DFT (LDA) run on (111) bcc In surface, film 7.7 angstroms in thickness finished: WF = 4.10 eV; vs experiment: In (tetragonal, In type, I4/mmm): work function 4.08 eV